r2SCAN run on Cs5NaSe3 (#189) finished: calculated energy band gap = 1.64 eV